When AlCo2Mo in Fm-3m is calculated with PBEsol, the lowest ω_opt(Γ) (< 0 if imaginary) is 196.1 1/cm.

We ran PBEsol on CsNa2O4P in I-42m and found that its lowest ω_opt(Γ) (< 0 if imaginary) is 88.20 1/cm, its mean electronic dielectric constant ε_∞ is 2.635, its polarization-averaged long-wavelength refractive index is 1.623 and its birefringence (n_e − n_o) is 0.013.

We ran MACE-MPA-0 (machine-learned potential) on FeNi4Pt3 in Pmm2 and found that its lowest ω_opt(Γ) (< 0 if imaginary) is 49.61 1/cm.

We ran rVV10 on C5H10CdN4O4S2 in P2_12_12_1 (at 2 GPa) and found that its lowest ω_opt(Γ) (< 0 if imaginary) is 39.18 1/cm.

We ran PBEsol on Sc4RuPd2Zn in R-3m and found that its lowest ω_opt(Γ) (< 0 if imaginary) is 87.89 1/cm.

We ran PBEsol on Ag12FeIn3 in P4/mmm and found that its lowest ω_opt(Γ) (< 0 if imaginary) is 42.46 1/cm.

When GaInN4Y2 in Cmmm is calculated with PET-OMAD-S (machine-learned potential), the lowest ω_opt(Γ) (< 0 if imaginary) is -139.2 1/cm.

We ran PET-OMAD-S (machine-learned potential) on AgAu2Cu2Ga2 in C2/m and found that its lowest ω_opt(Γ) (< 0 if imaginary) is 66.53 1/cm.

We ran MACE-MPA-0 (machine-learned potential) on PtPd2Al in Fmmm and found that its lowest ω_opt(Γ) (< 0 if imaginary) is 58.45 1/cm.

When CrMo4Nb in Cmmm is calculated with SevenNet-0 (machine-learned potential), the lowest ω_opt(Γ) (< 0 if imaginary) is 65.94 1/cm.

We ran r2SCAN on Al2PAs in P3m1 and found that its lowest ω_opt(Γ) (< 0 if imaginary) is 67.23 1/cm.

When Co8NbW3 in P-4m2 is calculated with PBEsol, the lowest ω_opt(Γ) (< 0 if imaginary) is -67.90 1/cm.

We ran PBEsol on W2MnPtNi2 in P4mm (remark: not the ground state) and found that its lowest ω_opt(Γ) (< 0 if imaginary) is 66.93 1/cm.

We ran MACE-MPA-0 (machine-learned potential) on WPd8 in I4/mmm and found that its lowest ω_opt(Γ) (< 0 if imaginary) is 83.14 1/cm.

When C16H10CdN4O2 in P-1 is calculated with rVV10, the lowest ω_opt(Γ) (< 0 if imaginary) is 20.72 1/cm.

When Au2CdS4Sn in I-42m is calculated with SevenNet-0 (machine-learned potential) (remark: doubtful: it relaxed to a cell whose proportions differ from the given one's by over 8%), the lowest ω_opt(Γ) (< 0 if imaginary) is -45.22 1/cm.

When O2Se2Sr2Zr in I4/mmm is calculated with LDA, the lowest ω_opt(Γ) (< 0 if imaginary) is 77.33 1/cm, the mean electronic dielectric constant ε_∞ is 6.625 and the polarization-averaged long-wavelength refractive index is 2.574.

We ran LDA on AsNi5V in P4/mmm and found that its lowest ω_opt(Γ) (< 0 if imaginary) is 153.3 1/cm.

We ran SevenNet-l3i5 (machine-learned potential) on Br2CaCl2Rb2 in I4/mmm and found that its lowest ω_opt(Γ) (< 0 if imaginary) is 31.42 1/cm.

When HfWSe4 in P-3m1 is calculated with rVV10, the lowest ω_opt(Γ) (< 0 if imaginary) is 16.78 1/cm.

When Na4Cu2PSb in Amm2 is calculated with PET-OMat-S (machine-learned potential), the lowest ω_opt(Γ) (< 0 if imaginary) is 77.88 1/cm.

When AlIn4N4Sb in Imm2 is calculated with SevenNet-l3i5 (machine-learned potential), the lowest ω_opt(Γ) (< 0 if imaginary) is 25.05 1/cm.

When C2Mo2N3Ti3 in R3m is calculated with PET-OMat-S (machine-learned potential), the lowest ω_opt(Γ) (< 0 if imaginary) is 78.81 1/cm.

We ran PBEsol on Al3GaMg2O8 in R3m and found that its lowest ω_opt(Γ) (< 0 if imaginary) is 211.7 1/cm, its mean electronic dielectric constant ε_∞ is 3.324, its polarization-averaged long-wavelength refractive index is 1.823 and its birefringence (n_e − n_o) is 0.004.

When Al4CoRh in Cmmm is calculated with PET-OMat-S (machine-learned potential), the lowest ω_opt(Γ) (< 0 if imaginary) is -40.16 1/cm.

We ran PET-OMAD-S (machine-learned potential) on Al2AsGaSb2 in I4mm and found that its lowest ω_opt(Γ) (< 0 if imaginary) is -42.08 1/cm.

When AlNi4 in I4/m is calculated with EAM (force field), the lowest ω_opt(Γ) (< 0 if imaginary) is 162.7 1/cm.

When C14H24N2NiO15P4 in C2/c (at 4 GPa) is calculated with r²SCAN+rVV10, the lowest ω_opt(Γ) (< 0 if imaginary) is 36.65 1/cm.

We ran PBEsol on GaHgSbTe in R3m and found that its lowest ω_opt(Γ) (< 0 if imaginary) is 26.87 1/cm.

When Ti2NiAs in P21/m is calculated with MACE-MPA-0 (machine-learned potential), the lowest ω_opt(Γ) (< 0 if imaginary) is 96.29 1/cm.

We ran PET-MAD-S 1.6 (machine-learned potential) on MgPb5S3Se3 in P4/mmm and found that its lowest ω_opt(Γ) (< 0 if imaginary) is -56.55 1/cm.

We ran PBEsol on HgS2Se3Zn4 in R3m and found that its lowest ω_opt(Γ) (< 0 if imaginary) is 25.25 1/cm.